Computed values

barium strontium oxide BaSr₄O₅ in C2/m, monoclinic, (101) slab by r2SCAN meta-GGA -> specific surface energy 0.56 J/m^2
Sc-Fe-Au compound Sc₂Fe₃Au in R3̄m, rhombohedral by r2SCAN meta-GGA -> largest atom-resolved magnetic moment 2.70 μB, J_s 0.73 T, Fermi-level spin polarization magnitude 48 %, energy advantage of parallel spin alignment over the best alternative arrangement 17 meV per magnetic atom
barium bismuth nitride Ba₃BiN in P6₃/mmc, hexagonal by r2SCAN meta-GGA -> magnetic moment per atom 0.00 μB/atom
magnesium indium gallium oxide Mg₃InGaO₆ in R3m, rhombohedral by r2SCAN meta-GGA -> energy cost of the most favourable interchange of two atoms of different species -0.64 eV
Na-Mg-In compound Na₃Mg₂In₃ in P6̄2m, hexagonal by r2SCAN+rVV10 -> mean atomic volume 25.3 Å3/atom
Pd3CuGa4 in R3 by r2SCAN meta-GGA -> E_f -0.52 eV atom⁻¹
Ag₄HgGe₂S₇ in Cc, monoclinic by HSE06 hybrid DFT -> calculated smallest direct band-gap energy E_g,dir 1.73 eV, calculated E_gap with SO coupling 1.65 eV
magnesium hafnium boride MgHfB₄ in P6/mmm, hexagonal, (101̄2) slab by r2SCAN meta-GGA (remark: on (10−12), next to B and Mg) -> DFT-r2SCAN reaction barrier for N₂ dissociation from the adsorbed molecular precursor 0.11 eV, dissociative chemisorption energy of N₂ with fragments on neighbouring sites at the r²SCAN level -2.12 eV